[MACE-MPA-0 (machine-learned potential)] Sr2HfTiO6 in I4/m, +1.5% biaxial strain in the (001) plane: V/N = 13.4 Å³/atom